Calculated properties

KGeP (P63mc) by HSEsol => theoretical band gap 1.30 eV
Ba2GeAl (R3m) by HISS => theoretical band gap 0.00 eV